First-principles data

crystal, system, functional, d(Rh–I) [Å], min. Rh-C distance (centre to ligand) [Å], max. central atom-ligand distance d(Rh-C) [Å], smallest C–Rh–C bond angle [°], largest C–Rh–C bond angle [°], minimum bond angle θ(C–Rh–I) [°]
gaseous RhI(CO)3⁺, "doublet, cation of: tricarbonyliodorhodium", ωB97X-D3(BJ), 2.519, 1.972, 1.977, 93, 173, 87